Calculated properties

With a mean-field microkinetic model on rev-vdW-DF2 (worse than guessing on published processes), we obtain for thermal atomic layer deposition of rhodium on Rh(111) from cyclopentadienylbis(ethylene)rhodium(I) with H₂ as the co-reactant (doses: 10 Pa for 2 s then 100 Pa for 10 s, with 5 s purges) (remark: this model missed its lab check; the model has no sink for the precursor's carbon, so any that stays limits growth; the precursor may go on decomposing, so the real window may end far lower; the film may be impure) a minimum ALD-window substrate temperature (50–400 °C scanned) of 300 °C.
Calculations on thermal ALD of Ru on Ru(0001) from Ru(2,3-dimethylbutadiene)(CO)₃, followed by O₃ (doses: 10 Pa for 2 s then 100 Pa for 10 s, with 5 s purges, dmbd: 2,3-dimethylbutadiene) with a mean-field microkinetic model on RPBE//rev-vdW-DF2 (worse than guessing on published processes) (remark: this model missed its lab check; the model has no sink for the precursor's carbon, so any that stays limits growth) yield a minimum ALD-window substrate temperature (50–400 °C scanned) of 200 °C.
With a mean-field microkinetic model on optB88-vdW//rev-vdW-DF2 (worse than guessing on published processes), we obtain for thermal ALD of Ir on Ir(111) from Ir(acac)(CO)2, then O2, then H2 (doses: 10 Pa for 2 s then 100 Pa for 10 s then 100 Pa for 10 s, with 5 s purges, acac: acetylacetonate) (remark: this model missed its lab check; the model has no sink for the precursor's carbon, so any that stays limits growth) a minimum ALD-window substrate temperature (50–400 °C scanned) of 175 °C.
Calculations on thermal ALD of Mo on Mo(110) from MoH2Cp2, then O3 (doses: 10 Pa for 2 s then 100 Pa for 10 s, with 5 s purges) with a mean-field microkinetic model on optB88-vdW//rev-vdW-DF2 (worse than guessing on published processes) (remark: this model missed its lab check; the model has no sink for the precursor's carbon, so any that stays limits growth; saturation is unsure, as dense layers rebuild the surface) yield a minimum ALD-window substrate temperature (50–400 °C scanned) of 400 °C.